Simulation summary

Lu₂GaAlO₆ in R3, rhombohedral (keeping the In₂GaAlO₆ lattice) was studied in DFT (PBEsol), where its mean distance to the nearest neighbour equals 1.975 Å and its mean distance from the Lu site to its 6 nearest neighbours equals 2.181 Å. Within DFT (r2SCAN), AlVO₄ in Cmmm, orthorhombic (keeping the GaVO₄ lattice) is found to have a mean distance to the nearest neighbour of 1.893 Å and a mean distance from the Al site to its 6 nearest neighbours of 1.944 Å. Within PBE+D3(BJ), Ti2Sn3S10 in C2/m (+2.25% uniaxial strain along [010], other dimensions held) is found to have a mean distance to the nearest neighbour of 2.482 Å, a shortest distance from S to its first shell of neighbours of 2.320 Å and a longest distance from S to its first shell of neighbours of 2.626 Å. Within DFT (PBE), TiNbN₂ in P4/mmm, tetragonal (+2% strain along the [100] axis, no transverse cell relaxation) is found to have a mean distance to the nearest neighbour of 2.162 Å, a shortest distance from Nb to its first shell of neighbours of 2.162 Å and a longest distance from Nb to its first shell of neighbours of 2.198 Å. ZB GaAs ((001) biaxial strain, ε_∥ = +1.5%, ε_⊥ = 0) was studied in DFT (PBE), where its mean distance to the nearest neighbour equals 2.514 Å, its shortest distance from As to its first shell of neighbours equals 2.514 Å and its longest distance from As to its first shell of neighbours equals 2.514 Å. HfWO4 in I-4m2 (on the lattice of HfTiO4) was studied in DFT (LDA), where its mean distance to the nearest neighbour equals 1.956 Å and its mean distance from the W site to its 6 nearest neighbours equals 1.976 Å. Within DFT (PBE), ZrTi₅N₆ in C2/m, monoclinic (+2.4% strain along the [100] axis, no transverse cell relaxation) is found to have a mean distance to the nearest neighbour of 2.131 Å, a shortest distance from N to its first shell of neighbours of 2.102 Å and a longest distance from N to its first shell of neighbours of 2.248 Å. Within DFT (PBEsol), CrTiCN in R3m, rhombohedral (keeping the VTiCN lattice) is found to have a mean distance to the nearest neighbour of 2.050 Å and a mean distance from the Cr site to its 6 nearest neighbours of 2.064 Å. Within r²SCAN+rVV10, graphite (C) in P63/mmc (+1% biaxial strain in the (0001) plane, other dimensions held) is found to have a mean distance to the nearest neighbour of 1.433 Å, a shortest distance from C to its first shell of neighbours of 1.433 Å and a longest distance from C to its first shell of neighbours of 1.433 Å. MnS in P6₃/mmc, hexagonal was studied in DFT (PBEsol) (remark: not the ground state), where its mean distance to the nearest neighbour equals 2.325 Å, its lattice constant a equals 3.177 Å and its mean distance from the S site to its 6 nearest neighbours equals 2.325 Å. Within DFT (PBEsol), Mg₃Zn₄S₃Se₄ in Imm2, orthorhombic ((001) biaxial strain, ε_∥ = -4.5%, ε_⊥ = 0) is found to have a mean distance to the nearest neighbour of 2.345 Å, a shortest distance from Mg to its first shell of neighbours of 2.370 Å and a longest distance from Mg to its first shell of neighbours of 2.466 Å. Within DFT (PBE), W₂IrCu in Pmm2, orthorhombic (keeping the W₂IrPt lattice) is found to have a mean distance to the nearest neighbour of 2.758 Å and a mean distance from the Cu site to its 12 nearest neighbours of 2.781 Å. Within DFT (LDA), Ta₂Nb₂C₃Si in R3m, rhombohedral (+1.5% strain along the [0001] axis, no transverse cell relaxation) is found to have a mean distance to the nearest neighbour of 2.254 Å, a shortest distance from Si to its first shell of neighbours of 2.816 Å and a longest distance from Si to its first shell of neighbours of 3.105 Å. Within DFT (PBEsol), ZrHfSe₄ in P4/mmm, tetragonal (keeping the ZrVSe₄ lattice) is found to have a mean distance to the nearest neighbour of 2.737 Å and a mean distance from the Hf site to its 8 nearest neighbours of 2.734 Å. Within DFT (PBE), FeCoMnNi in P4mm, tetragonal (keeping the FeCoPtNi lattice) is found to have a mean distance to the nearest neighbour of 2.511 Å and a mean distance from the Mn site to its 14 nearest neighbours of 2.718 Å. BiF₃ in P6₃/mmc, hexagonal was studied in DFT (PBEsol) (remark: doubtful), where its mean distance to the nearest neighbour equals 2.347 Å and its shortest distance from Bi to another atom equals 2.347 Å. Within DFT (PBEsol), Cd₅Zn₂SSe₆ in R3m, rhombohedral ((101̄0) biaxial strain, ε_∥ = +4.5%, ε_⊥ = 0) is found to have a mean distance to the nearest neighbour of 2.589 Å, a shortest distance from S to its first shell of neighbours of 2.594 Å and a longest distance from S to its first shell of neighbours of 2.626 Å. L12 ScIr₃ was studied in DFT (PBEsol), where its mean distance to the nearest neighbour equals 2.755 Å, its lattice constant a equals 3.895 Å and its mean distance from the Ir site to its 12 nearest neighbours equals 2.755 Å. hexagonal close-packed Ru ((101̄0) biaxial strain, ε_∥ = -2.4%, ε_⊥ = 0) was studied in DFT (PBE), where its mean distance to the nearest neighbour equals 2.606 Å, its shortest distance from Ru to its first shell of neighbours equals 2.606 Å and its longest distance from Ru to its first shell of neighbours equals 2.705 Å. Within DFT (PBE), SnSiWO6 in R3 (+1.5% uniaxial strain along [0001], other dimensions held) is found to have a mean distance to the nearest neighbour of 1.862 Å, a shortest distance from O to its first shell of neighbours of 1.804 Å and a longest distance from O to its first shell of neighbours of 1.873 Å. Cd₂SeSO₈ in Amm2, orthorhombic ((001) biaxial strain, ε_∥ = +1.6%, ε_⊥ = 0) was studied in DFT (PBE), where its mean distance to the nearest neighbour equals 1.696 Å, its shortest distance from Se to its first shell of neighbours equals 1.661 Å and its longest distance from Se to its first shell of neighbours equals 1.698 Å. Within DFT (PBE), MoWRu₄Co₂ in P6̄m2, hexagonal ((0001) biaxial strain, ε_∥ = +2%, ε_⊥ = 0) is found to have a mean distance to the nearest neighbour of 2.634 Å, a shortest distance from Co to its first shell of neighbours of 2.601 Å and a longest distance from Co to its first shell of neighbours of 2.788 Å. Within DFT (PBE), Cd₃HgZn₂S₆ in P3m1, trigonal (keeping the Cd₃HgZn₂Se₆ lattice) is found to have a mean distance to the nearest neighbour of 2.574 Å and a mean distance from the S site to its 4 nearest neighbours of 2.625 Å. Within DFT (PBEsol), PtCdAl₂ in P3̄m1, trigonal (keeping the PtZnAl₂ lattice) is found to have a mean distance to the nearest neighbour of 2.488 Å and a mean distance from the Cd site to its 8 nearest neighbours of 2.734 Å. GaScN₂ in P3m1, trigonal (keeping the GaAlN₂ lattice) was studied in DFT (PBE), where its mean distance to the nearest neighbour equals 1.904 Å and its mean distance from the Sc site to its 4 nearest neighbours equals 1.977 Å. Within DFT (PBEsol), a two-dimensional structure of SnO₂ (+1% in-plane uniaxial strain perpendicular to the shortest lattice vector) is found to have a mean distance to the nearest neighbour of 2.094 Å, a height between the outermost atoms of 1.997 Å, a shortest distance from Sn to its first shell of neighbours of 2.094 Å, a longest distance from Sn to its first shell of neighbours of 2.109 Å and a transverse strain in the plane of -0.272 %. Within DFT (PBE), Co₂NiIn in I4/mmm, tetragonal ((001) biaxial strain, ε_∥ = +2.4%, ε_⊥ = 0) is found to have a mean distance to the nearest neighbour of 2.681 Å, a shortest distance from Ni to its first shell of neighbours of 2.681 Å and a longest distance from Ni to its first shell of neighbours of 2.701 Å. Within DFT (PBE), FeCo₇ in Cmm2, orthorhombic (+2% strain along the [010] axis, no transverse cell relaxation) is found to have a mean distance to the nearest neighbour of 2.485 Å, a shortest distance from Co to its first shell of neighbours of 2.484 Å and a longest distance from Co to its first shell of neighbours of 2.564 Å. Within DFT (PBEsol), GeSi3C3Sn in P3m1 (+3% biaxial strain in the (0001) plane, other dimensions held) is found to have a mean distance to the nearest neighbour of 1.980 Å, a shortest distance from Si to its first shell of neighbours of 1.892 Å and a longest distance from Si to its first shell of neighbours of 2.074 Å. Within r²SCAN+rVV10, GeSnO₂ in P4mm, tetragonal (keeping the CdSnO₂ lattice) is found to have a mean distance to the nearest neighbour of 2.173 Å and a mean distance from the Ge site to its 4 nearest neighbours of 2.148 Å. Within DFT (PBE), SrSnO3 in Imma (+2.4% uniaxial strain along [100], other dimensions held) is found to have a mean distance to the nearest neighbour of 2.185 Å, a shortest distance from O to its first shell of neighbours of 2.093 Å and a longest distance from O to its first shell of neighbours of 2.112 Å. Li₂TaNbO₆ in R3̄, rhombohedral ((0001) biaxial strain, ε_∥ = +1.6%, ε_⊥ = 0) was studied in DFT (PBEsol), where its mean distance to the nearest neighbour equals 2.002 Å, its shortest distance from Li to its first shell of neighbours equals 2.048 Å and its longest distance from Li to its first shell of neighbours equals 2.048 Å.